Calculated properties

ωB97X-D3(BJ) gives the association complex formed by TaH2Br3 and BH3 in the gas phase before they exchange ligands to yield TaH3Br2 and BH2Br (singlet spin state) a S − ΣS(free reactants) at 298 K, 1 bar of -150.3 J/(mol K), a tantalum–boron interatomic distance for the additional bond joining the reactants of 2.18 angstrom, a bond order (Mayer) of the additional Ta···B bonding interaction between the reactants of 0.61, a tantalum–hydrogen interatomic distance for the additional bond joining the reactants of 2.02 angstrom, a bond order (Mayer) of the additional Ta···H bonding interaction between the reactants of 0.30 and a hydrogen–boron interatomic distance for the additional bond joining the reactants of 1.26 angstrom. ωB97X-D3(BJ) gives the post-reaction complex of the ligand exchange RuCl2(CO)3 + Al(CH3)3 → Ru(CH3)Cl(CO)3 + Al(CH3)2Cl in the gas phase (singlet spin state) a S − ΣS(free reactants) at 298 K, 1 bar of -197.4 J/(mol K), a chlorine–aluminum interatomic distance for the additional bond joining the reactants of 2.28 angstrom, a bond order (Mayer) of the additional Cl···Al bonding interaction between the reactants of 0.64 and a Hirshfeld charge of the first reactant fragment of 0.15 e. ωB97X-D3(BJ) predicts that the product complex of the gas-phase reaction Mo(N(CH3)2)4 + Si(NH2)4 → Mo(N(CH3)2)3(NH2) + Si(NH2)3(N(CH3)2) (singlet; second reactant: a molecular model of an amino group; surface modeled: silicon nitride) (remark: spin-contaminated) has a S − ΣS(free reactants) at 298 K, 1 bar of -172.8 J/(mol K), a molybdenum–nitrogen interatomic distance for the additional bond joining the reactants of 2.49 angstrom, a bond order (Mayer) of the additional Mo···N bonding interaction between the reactants of 0.28 and a Hirshfeld charge of the first reactant fragment of 0.01 e. ωB97X-D3(BJ) predicts that the reactant complex of the gas-phase oxidative addition Pt(CH3)2 + HBr → PtH(CH3)2Br (singlet) has a S − ΣS(free reactants) at 298 K, 1 bar of -118.8 J/(mol K) and a Hirshfeld charge of the first reactant fragment of -0.17 e.